Simulation summary

- CuBSeS (No. 9), point defect H<sub>i</sub>, in the growth environment that most promotes this defect: r2SCAN with HSE06 band edges defect formation energy at mid-gap 1.65 eV
- Pb<sub>2</sub>ZrTiO<sub>6</sub> (No. 8), (010) surface plane, half a plane of O termination above Pb<sub>2</sub>ZrTiO<sub>2</sub>, from the bulk band edges: DFT (r2SCAN) CBM depth below vacuum 3.1 eV
- BaIn2 (Imma), (011) surface, ending in Ba over In: DFT (r2SCAN) displacement of surface barium atoms away from the middle of the slab 0.09 Å
- HfGe<sub>2</sub>O<sub>6</sub> (No. 15), point defect Al<sub>Hf</sub>: r2SCAN with HSE06 band edges zero-phonon energy for electron capture at a centre of charge 0 4.42 eV, d<sub>FC</sub> (electron capture, initial charge state 0) 1.41 eV, average phonon energy for electron capture in charge state 0 63 meV, lower bound to the Huang-Rhys S factor for electron capture at a centre in charge state 0 22.3, classical energy barrier to non-radiative electron capture by the defect in charge state 0 1.60 eV, E<sub>em</sub> (radiative e⁻ capture, initial charge 0) 3.01 eV